HISS predicts that a Si dangling bond (backed by three N) with added F near the interface of Si3N4 on GaN(1-100) (5.0 Å into the amorphous Si3N4 from interface 2) (remark: one site in one model; shallow levels aren't counted; a lower structure may be missing) has a stable charge across the gap of GaN of 0.00 e.